At the GFN1-xTB (tight binding) level, BeCu2Br4 [I-42m] shows a reciprocal of the direction-averaged inverse hole effective mass of 2.763 m_e, a polycrystalline shear modulus in the Voigt-Reuss-Hill approximation of 10.26 GPa, a Hill Young's modulus EH of 27.15 GPa, a second-order elastic constant C11 of 31.82 GPa and a second-order elastic constant C12 of 18.19 GPa.
According to PBEsol, BeZn3S4 [P3m1] has a reciprocal of the direction-averaged inverse hole effective mass of 0.489 m_e, a polycrystalline shear modulus in the Voigt-Reuss-Hill approximation of 37.82 GPa, a Hill Young's modulus EH of 98.31 GPa, a second-order elastic constant C11 of 130.7 GPa and a second-order elastic constant C12 of 58.53 GPa.
According to r2SCAN+rVV10, CdSnGeO4 [Pmc21] has a reciprocal of the direction-averaged inverse hole effective mass of 0.836 m_e.
According to LDA+SOC, Mg4VO5 [I4/m] (remark: not the ground state; doubtful) has a reciprocal of the direction-averaged inverse hole effective mass of 2.539 m_e.
According to r2SCAN, NaAuF2 [P63/mmc] has a reciprocal of the direction-averaged inverse hole effective mass of 1.478 m_e and a median optical excitation energy of 4.918 eV.
At the OFR2 level, Cd2MgBeS2Se2 [Pm] shows a reciprocal of the direction-averaged inverse hole effective mass of 0.485 m_e.
According to HLE16, Rb2NbSeCl5 [I4mm] (remark: doubtful) has a reciprocal of the direction-averaged inverse hole effective mass of 2.107 m_e.
According to r2SCAN, Cu2CaSiS3Se [Cm] has a reciprocal of the direction-averaged inverse hole effective mass of 0.733 m_e.